First-principles data

sapphire (aluminium oxide), Al-site Ir, charge +2, spin 1, about C1 symmetry, nucleus: Al with 6 O at 1.79 to 2.12 Å, 2.89 Å from the atom with the most spin by DD-PBE0 on HSE06 geometries (remark: the isotropic part lacks core polarization) → a_iso(²⁷Al) 4.91 MHz, ²⁷Al anisotropic hyperfine constant b (A∥ = a + 2b) 1.05 MHz
wurtzite AlN (P63mc), C on N's site next to Ti on Al's site, charge -1, spin 1/2, about Cs symmetry, nucleus: Al with 4 N at 1.85 to 1.90 Å, 3.14 Å from the atom with the most spin, mean of 2 alike by DD-PBE0 on HSE06 geometries (remark: the isotropic part lacks core polarization) → a_iso(²⁷Al) 8.86 MHz, ²⁷Al anisotropic hyperfine constant b (A∥ = a + 2b) 0.76 MHz